Computed values

According to r2SCAN+U, rhodonite (MnSiO₃) has a μ_0M of 0.20 T. At the r2SCAN+rVV10 level, C12H10O16Tb2 in P-1 shows a number of electrons in occupied 2p states per O atom of 4.8 and a DOS-weighted average of E − E_VBM over occupied O 2p states of -3.32 eV. At the r2SCAN level, trigonal Pd₂YLaAs₂ in P-3m1, trigonal shows a number of electrons in occupied 4d states per Pd atom of 9.3, an occupied Pd 4d band centre relative to E_F of -3.76 eV, a number of electrons in occupied 4s states per As atom of 1.5, an occupied As 4s band centre relative to E_F of -11.79 eV, a number of electrons in occupied 4p states per As atom of 3.8 and an occupied As 4p band centre relative to E_F of -3.66 eV. According to r2SCAN+rVV10, orthorhombic NbO₂Cl in Pnma, orthorhombic has an average QTAIM charge of Nb of 2.81 e, an average QTAIM charge of O of -1.12 e and an average QTAIM charge of Cl of -0.58 e. At the r2SCAN+rVV10 level, orthorhombic Ga₂S₃ in Cmc2₁, orthorhombic shows a conduction-band effective mass along c of 0.47 mₑ, a conduction-band effective mass along a of 0.61 mₑ and a m_e*[010] of 0.64 mₑ. According to HSE06, monoclinic PdFe₂TlBr₈ in Cm, monoclinic has a largest sphere-integrated Fe moment magnitude of 3.87 μ_B, a largest sphere-integrated Pd moment magnitude of 1.09 μ_B and a largest sphere-integrated Br moment magnitude of 0.15 μ_B. At the HSE06 level, tetragonal MnLiKS₂ in I-4m2, tetragonal shows a calculated band-gap energy of 3.49 eV. According to r2SCAN, orthorhombic InZn₅Pd₆ in Cmmm, orthorhombic has a minimum Pd–Zn interatomic distance of 2.62 Å and a minimum Pd–In interatomic distance of 2.74 Å. At the r2SCAN+U level, Li3Co3(PO4)4 in P1 shows an electron effective mass at 15° from the normal to the bc plane of 12 mₑ, an electron effective mass at 23° from the b axis of 21 mₑ and an electron effective mass at 18° from the normal to the ab plane of 37 mₑ. At the r2SCAN level, LaMg3Pd2 in P6/mmm shows a number of electrons in occupied 5d states per La atom of 2.4, an occupied La 5d band centre relative to E_F of -1.96 eV, a number of electrons in occupied 4f states per La atom of 0.1, an occupied La 4f band centre relative to E_F of -1.74 eV, a number of electrons in occupied 4d states per Pd atom of 9.6 and an occupied Pd 4d band centre relative to E_F of -3.22 eV. According to r2SCAN, LaPtO3 in Pbcm has an elastic constant C44 of 47.3 GPa, an elastic constant C55 of 44.0 GPa and an elastic constant C66 of 36.5 GPa. At the r2SCAN level, Ca4OCl6 in P63mc shows a bulk modulus B of 45 GPa.